Simulation summary

* Heusler InCu₂Sc: PBE shear modulus 44 GPa, Young's modulus 116 GPa
* CrSc₂Rb₃O₆ in C2/m: PBEsol density 4.97 g/cm³